Computed values

Calculations on a (001) film of CoFe (about 8 Å thick ({110} on the underlying cubic axes), with Ru for the outermost Fe) with r²SCAN yield a net magnetization of 2.09 Bohr magnetons per atom.
With GGA-PBE, we obtain for a (010)-oriented monoclinic O4TiV surface [Pc] (9.1 Å film) a net magnetization of 0.17 Bohr magnetons per atom.
Calculations on a (010)-oriented orthorhombic MnW surface [Cmm2] (4.2 Å film) with GGA-PBEsol yield a net magnetization of 0.78 Bohr magnetons per atom.
With GGA-PBE, we obtain for a (11-20)-oriented hexagonal BiMn2Sb surface [P-6m2] (6.3 Å film) a net magnetization of 1.78 Bohr magnetons per atom.
With GGA-PBEsol, we obtain for a (001)-oriented slab of CuNi (about 8 Å thick ({311} on the underlying cubic axes), with Ag for the outermost Cu) a net magnetization of 0.20 Bohr magnetons per atom.
With GGA-PBEsol, we obtain for the (001) surface of AgPdMn2As2 [P-4m2] (13.0 Å film) (remark: not the ground state) a net magnetization of 1.45 Bohr magnetons per atom.
With MS2, we obtain for cubic FeMnRh2 [Fm-3m] a net magnetization of 2.23 Bohr magnetons per atom.
With GGA-PBE, we obtain for a (100)-oriented slab of Ge4MnNb (about 8 Å thick ({001} on the underlying tetragonal axes), with Pb for the outermost Ge) a net magnetization of 0.37 Bohr magnetons per atom.